Compound, Space group, Case, Method, E_onset (α = 10 μm⁻¹) [eV], Spectral reflectance at 589 nm [%], Refractive index at 589 nm, 589 nm extinction coefficient, Refractive index at 193 nm, 193 nm extinction coefficient
MgGa2Te4 (magnesium gallium telluride), "Aem2, no. 39", -, DFT-HSE06, 2.527, 27.99, 3.240, 0.139, 1.803, 2.271
KInC2O6, R-3, -, DFT-r2SCAN, 5.261, 6.254, 1.667, 0.000, 1.843, 0.330
lead zinc tungstate (Pb2ZnWO6), "I4/m, no. 87", -, DFT-r2SCAN, 3.319, 22.03, 2.769, 0.000, 2.317, 1.444
MgLi2SiS4, "P1, no. 1", -, DFT-HSE06, 4.749, 13.92, 2.190, 0.000, 2.874, 1.281
tetragonal yttrium orthoniobate, "I41/a, no. 88", under biaxial strain of -2% in the (001) plane, DFT-r2SCAN, 4.854, 14.60, 2.237, 0.000, 2.545, 0.831
InScGe2O7, C2/m, -, BEEF-vdW, 4.048, 11.68, 2.038, 0.000, 2.038, 0.847
TiGeO4, "I-4m2, no. 119", -, DFT-PBEsol, 3.092, 18.72, 2.525, 0.000, 2.719, 0.831
LiGa2PSe2, "I-4m2, no. 119", -, DFT-r2SCAN, 3.052, 23.91, 2.911, 0.082, 2.085, 2.208
ordered Sn0.5Ge0.5O, "Pc, no. 7", "(010) biaxial strain, ε∥ = +1%, ε⊥ = 0", DD-RSH-CAM, 3.969, 17.18, 2.416, 0.000, 1.754, 1.206
CaHfS3, R-3, -, DFT-PBEsol, 2.440, 28.62, 3.301, 0.003, 2.321, 1.727
KAlSe2O8, P-3m1, at 8 GPa, RS-DDH, 8.333, 5.493, 1.612, 0.000, 1.742, 0.000
BaSrNH, "P63mc, no. 186", -, DFT-PBEsol, 1.930, 32.08, 3.350, 0.899, 1.356, 1.091